{"compound": "PdSeO4", "space_group": "C2/c", "method": "DFT-r2SCAN", "net spin moment [μ_B/atom]": 0.00}
{"compound": "triclinic ScTi9N9 (110) surface", "space_group": "P-1, triclinic", "method": "DFT-r2SCAN", "surface formation energy [J/m²]": 1.58}
{"compound": "cubic tricopper germanide (Cu3Ge)", "space_group": "Pm-3m, cubic", "system": "(211)-oriented surface", "method": "DFT-r2SCAN", "work function Φ [eV]": 4.64, "measured": "Cu3Ge (ε1 (orthorhombic), Pmmn): work function 4.47 eV (film, epitaxial on c-plane sapphire, twinned, average over surface, KPFM)"}
{"compound": "triclinic Sr3Al3N5", "space_group": "P-1, triclinic", "method": "r2SCAN+U, at the ground state's structure", "predicted Ce³⁺ 5d level position below the host CBM [eV]": 0.69}